Calculated properties

With r2SCAN meta-GGA, we obtain for the 237Np Mössbauer spectrum of Cs4PbNp3O12 in Im-3m a δ_IS (Np, rel. to NpAl2) of -55 mm/s.
Calculations on the 237Np Mössbauer spectrum of Cs3NaNp2O9 in #164 with r2SCAN meta-GGA yield a δ_IS (Np, rel. to NpAl2) of -76 mm/s, a Np quadrupole coupling constant of 47.19 mm/s, a neptunium electric field gradient (V_zz) of 24.1 ×10²¹ V/m² and a quadrupole asymmetry parameter for neptunium of 0.00.
Calculations on the 237Np Mössbauer spectrum of Cs3TlNp2Se6 in C2/m with r2SCAN+rVV10 yield a δ_IS (Np, rel. to NpAl2) of 1 mm/s.
With r2SCAN meta-GGA, we obtain for the 237Np Mössbauer spectrum of K2SrNpO4 in #10 a δ_IS (Np, rel. to NpAl2) of -6 mm/s.
Calculations on the 237Np Mössbauer spectrum of HgNpCl3 in #2 with r2SCAN+rVV10 yield a δ_IS (Np, rel. to NpAl2) of 28 mm/s.
Calculations on the 237Np Mössbauer spectrum of Rb2NpF7 in #15 with r2SCAN meta-GGA yield a δ_IS (Np, rel. to NpAl2) of -36 mm/s.
Calculations on the 237Np Mössbauer spectrum of Ba2CeNpS6 in #14 with r2SCAN+rVV10 yield a δ_IS (Np, rel. to NpAl2) of -6 mm/s.
Calculations on the 237Np Mössbauer spectrum of NaNpO2(OH)2 in #19 with r2SCAN meta-GGA yield a δ_IS (Np, rel. to NpAl2) of -28 mm/s.
Calculations on the 237Np Mössbauer spectrum of KCaNpBr6 in #163 with r2SCAN meta-GGA yield a δ_IS (Np, rel. to NpAl2) of 29 mm/s.
With r2SCAN meta-GGA, we obtain for the 237Np Mössbauer spectrum of Sr2NpPuN4 in #10 a δ_IS (Np, rel. to NpAl2) of -11 mm/s.